Simulation summary

Ba2GeSe4 in P21/m, Te-for-Se substitution (site 2 of 3), 1 in every 16 substituted; DFT-HSE06 (remark: doubtful: it includes the strain energy of another functional's geometry); substitution energy E_sub 0.53 eV
Cu6Pd in R-3m, Zn-for-Cu substitution (site 3 of 3), 1 in every 24 substituted; PET-OMat-S (machine-learned potential); substitution energy E_sub -0.41 eV
WV in Pm-3m, Mo-for-vanadium substitution, 1 in every 16 substituted; AM05 (remark: doubtful: it includes the strain energy of another functional's geometry); substitution energy E_sub -0.15 eV
WNb5C3 in P3m1, Cr-for-W substitution, 1 in every 4 substituted; r²SCAN+rVV10; substitution energy E_sub 0.68 eV
pyrite-type RuO2, As-for-O substitution, 1 in every 16 substituted; DFT-r2SCAN; substitution energy E_sub 4.44 eV
InAuPd2 in P4/mmm, Cd-for-Au substitution, 1 in every 8 substituted; SCAN+rVV10 (remark: doubtful: it includes the strain energy of another functional's geometry); substitution energy E_sub 0.00 eV
Ga3Cu11 in Pm, Si-for-Ga substitution (site 1 of 2), 1 in every 6 substituted; OFR2 (remark: doubtful: it includes the strain energy of another functional's geometry); substitution energy E_sub 0.17 eV
NaC4N3 in P-1, O-for-N substitution (site 1 of 3), 1 in every 18 substituted; MS-B86bl (remark: doubtful: it includes the strain energy of another functional's geometry); substitution energy E_sub -1.07 eV
CdZnI4 in P-4m2, Br substituting for I (next to 2 Cd), 1 in 16; DFT (LDA) (remark: doubtful: it includes the strain energy of another functional's geometry); substitution energy E_sub -0.25 eV
SnNi3 in P63/mmc, Au-for-Sn substitution, 1 in every 6 substituted; DFT-HSE06; substitution energy E_sub 1.80 eV
MgNaSb in P4/nmm, Ca-for-Mg substitution, 1 in every 16 substituted; DFT-r2SCAN; substitution energy E_sub -0.41 eV
stannite-type SnZnCu2Se4, Ge-for-Se substitution, 1 in every 16 substituted; r²SCAN+SOC (remark: doubtful: it includes the strain energy of another functional's geometry); substitution energy E_sub 2.19 eV
ScYSe2 in R-3m, Cl-for-Se substitution, 1 in every 14 substituted; DFT (LDA) (remark: doubtful: it includes the strain energy of another functional's geometry); substitution energy E_sub 0.73 eV
ordered Mg0.5Cd0.5Se0.25Te0.75 in R3m, In-for-Cd substitution (next to 4 Te), 1 in every 8 substituted; DFT-r2SCAN; substitution energy E_sub 1.04 eV
Ge2As2Te5 in P-3m1, Sb-for-As substitution, 1 in every 8 substituted; DFT-HSE06 (remark: doubtful: it includes the strain energy of another functional's geometry); substitution energy E_sub -0.34 eV
ordered NbWSe0.5Te3.5 in P3m1, Sb-for-Te substitution (site 6 of 7), 1 in every 21 substituted; DFT (LDA) (remark: doubtful: it includes the strain energy of another functional's geometry); substitution energy E_sub 1.31 eV